Crystal & Space group & System & Functional & Remark & Result \\
\hline
Fe$_2$BaS$_3$ & No. 63 & in the unit cell of BaFe$_2$Se$_3$ & DFT-LDA & - & N(E) within ~0.4 eV of E$_F$ 0.670 states/eV per atom \\
Ru$_2$NbZrSi$_2$ & No. 6 & - & DFT (PBEsol) & - & N(E) within ~0.4 eV of E$_F$ 0.621 states/eV per atom \\
NbHfC$_2$ & No. 166 & - & DFT (PBE) & - & N(E) within ~0.4 eV of E$_F$ 0.312 states/eV per atom \\
Ca3Au8 & Im-3m & at 4.5 GPa & SCAN & - & N(E) within ~0.4 eV of E$_F$ 0.385 states/eV per atom \\
Li4NbAu3O8 & C2/m & - & revPBE & - & N(E) within ~0.4 eV of E$_F$ 0.332 states/eV per atom \\
Ti$_4$NbZr$_3$Si$_8$ & No. 25 & ε$_{biax}$ = +1.6% in the (001) plane, all other strains zero & DFT (PBEsol) & - & N(E) within ~0.4 eV of E$_F$ 0.595 states/eV per atom \\
B$_7$N$_4$P$_3$ & No. 160 & -1.5% isotropic strain within the (0001) plane & DFT (PBEsol) & - & N(E) within ~0.4 eV of E$_F$ 0.064 states/eV per atom; elastic strain energy 6.017 meV/atom; mean in-plane stress σ$_∥$ (positive = tensile) -7.933 GPa \\
Sn$_6$Cu$_2$Pd$_3$Co & No. 164 & - & AM05 & doubtful: the average over energy may be far from the value at the Fermi level itself, and can even change the other way & N(E) within ~0.4 eV of E$_F$ 0.503 states/eV per atom \\
PbSn$_3$Ge$_4$Si$_4$ & No. 8 & - & rev-vdW-DF2 & - & N(E) within ~0.4 eV of E$_F$ 0.065 states/eV per atom \\
Hf$_4$CN & No. 13 & in the unit cell of Ti$_4$CN & DFT-LDA & - & N(E) within ~0.4 eV of E$_F$ 0.440 states/eV per atom \\
ZrHf$_6$C$_7$ & No. 166 & - & PW91 & - & N(E) within ~0.4 eV of E$_F$ 0.151 states/eV per atom \\
Nb$_3$Se$_4$ & No. 176 & in the unit cell of Nb$_3$Te$_4$ & WC & - & N(E) within ~0.4 eV of E$_F$ 0.678 states/eV per atom \\
Al3V3N8 & P-6 & on the lattice of Ga3V3N8 & DFT (PBEsol) & - & N(E) within ~0.4 eV of E$_F$ 0.169 states/eV per atom \\
VNb$_3$Se$_4$Te$_4$ & No. 156 & +3% isotropic strain within the (10$\bar{1}$0) plane & DFT (PBEsol) & doubtful & N(E) within ~0.4 eV of E$_F$ 0.732 states/eV per atom; spin polarization near E$_F$ -3.46 % \\
Ga$_5$InNSb$_5$ & No. 25 & - & WC & - & N(E) within ~0.4 eV of E$_F$ 0.169 states/eV per atom \\
Co$_8$SiGe$_3$ & No. 44 & pressure: 8 GPa & DFT (PBEsol) & - & N(E) within ~0.4 eV of E$_F$ 1.100 states/eV per atom \\
NbGe$_2$Sb & No. 156 & in the unit cell of VGe$_2$Sb & optB88-vdW & - & N(E) within ~0.4 eV of E$_F$ 0.552 states/eV per atom \\
Ni$_2$Co$_2$SiGe & No. 6 & - & BLYP & - & N(E) within ~0.4 eV of E$_F$ 0.750 states/eV per atom; spin polarization near E$_F$ -20.49 %; maximum local spin moment 0.511 μ_B \\
CuAgN & No. 64 & - & DFT (PBEsol) & - & N(E) within ~0.4 eV of E$_F$ 0.359 states/eV per atom; ΔE relative to P63/mmc -122.8 meV/atom \\
WMo2VTe8 & Pm & - & PBE+D3(BJ) & - & N(E) within ~0.4 eV of E$_F$ 0.363 states/eV per atom \\
SrRuO3 & Pnma & -1.2% biaxial strain in the (100) plane & DFT (PBE) & - & N(E) within ~0.4 eV of E$_F$ 0.833 states/eV per atom \\
WTa$_2$C$_3$ & No. 63 & - & DFT (PBEsol) & - & N(E) within ~0.4 eV of E$_F$ 0.383 states/eV per atom; G$_H$ 233.0 GPa; Young's modulus (Voigt–Reuss–Hill average) 574.9 GPa \\
Ir$_8$Ge$_3$Si & No. 25 & - & revTPSS & - & N(E) within ~0.4 eV of E$_F$ 0.472 states/eV per atom \\
Mn$_4$Pb$_4$PAs$_3$ & No. 25 & - & DFT (PBE) & - & N(E) within ~0.4 eV of E$_F$ 0.671 states/eV per atom; maximum local spin moment 2.589 μ_B \\
tetragonal CoLa$_2$O$_4$ & No. 139 & spin polarization neglected & DFT (PBEsol) & doubtful: the average over energy may be far from the value at the Fermi level itself, and can even change the other way & N(E) within ~0.4 eV of E$_F$ 0.355 states/eV per atom \\
Hf$_4$Co$_4$Ge$_7$ & No. 139 & -1% isotropic strain within the (001) plane & r2SCAN meta-GGA & doubtful: the average over energy may be far from the value at the Fermi level itself, and can even change the other way & N(E) within ~0.4 eV of E$_F$ 0.513 states/eV per atom \\
B$_4$N$_3$P & No. 12 & - & rVV10 & - & N(E) within ~0.4 eV of E$_F$ 0.086 states/eV per atom \\
Pt$_5$Se$_4$ & No. 14 & -4.5% isotropic strain within the (001) plane & rSCAN & - & N(E) within ~0.4 eV of E$_F$ 0.280 states/eV per atom \\
AgInO & No. 12 & - & r2SCAN meta-GGA & - & N(E) within ~0.4 eV of E$_F$ 0.169 states/eV per atom \\
NbMoN2 & P3m1 & on the lattice of HfMoN2 & DFT (PBEsol) & - & N(E) within ~0.4 eV of E$_F$ 0.418 states/eV per atom \\
ScAuGe & P4222 & - & SCAN & - & N(E) within ~0.4 eV of E$_F$ 0.601 states/eV per atom \\
delta-MoN & P63mc & - & r2SCAN meta-GGA & - & N(E) within ~0.4 eV of E$_F$ 0.378 states/eV per atom \\